Formula; Symmetry; Theory; Theoretical gap in the Hubbard-I limit, where it is zero or a 4f level sets it [eV]
EuBO3; P212121; PBEsol with Hubbard-I f levels; 3.0
CeNi2GeP; I4mm, no. 107; PBEsol with Hubbard-I f levels; 0.0
UNi4P2; P4_2/mnm, no. 136; PBEsol with Hubbard-I f levels; 0.0
LiEuCl3; R3c; PBEsol with Hubbard-I f levels; 3.2